DFT results

Q: What does DFT-r2SCAN give for orthorhombic TcV2 (space group #65)?
A: The density is 8.24 g/cm^3, the decomposition energy ΔE_d (compound minus competing phases) is 31 meV per atom, the cohesive energy per atom is 5.56 eV/atom and the density of states at the Fermi level is 0.59 per eV per atom.

Task: estimate the DFT-HSE06 result for orthorhombic As2Ba2Cd (space group #36).
Answer: calculated minimum vertical gap between the valence and conduction bands 1.03 eV

Task: estimate the DFT-HSE06 result for trigonal BiCoO6Te (space group #163).
Answer: calculated E_gap 3.23 eV

Q: What does DFT-r2SCAN give for BaOs2P2 (space group I4/mmm)?
A: The atomic volume is 20.2 Å³ per atom.

Q: What does DFT-HSE06 give for triclinic AsGe16MoSi31Sn15 (space group #1)?
A: The calculated E_gap is 0.59 eV.

Task: estimate the DFT-r2SCAN result for the (20-1) surface of Ga19Sn5SbO40 (space group Cm).
Answer: surface energy γ 0.75 J/m^2

Q: What does DFT-r2SCAN give for Cs8Mg32Sb3As21 (space group P4mm)?
A: The atomic volume is 27.8 Å³ per atom.

Q: What does DFT-r2SCAN give for tetragonal Nb2Ta9Tl (space group #129) (ISPIN = 1)?
A: The density is 14.87 g/cm^3, the cohesive energy per atom is 7.16 eV/atom and the density of states at the Fermi level is 1.105 per eV per atom.

Q: What does DFT-r2SCAN give for W3Tc (space group Cmmm)?
A: The density is 17.36 g/cm^3, the cohesive energy per atom is 7.48 eV/atom and the density of states at the Fermi level is 0.794 per eV per atom.

Q: What does HSE06+D3 give for Rb2Cu2TeS (space group Pmma)?
A: The enthalpy of formation is -0.71 eV/atom.

Task: estimate the DFT-HSE06 result for BiAsO4 (space group P21/c).
Answer: calculated minimum vertical gap between the valence and conduction bands 4.95 eV and calculated band-gap energy (incl. SOC) 4.30 eV

Q: What does HSE06 (on a learned potential's structures, which DFT didn't relax again where its forces were small, with any size correction from that potential's own relaxations, and in HSE06's lattice) give for orthorhombic Mg2O3Zn (space group #63) (ion: H, by: interstitial, directions: 1)?
A: The HSE06 diffusion barrier for interstitial hydrogen along the most favourable path is 0.42 eV.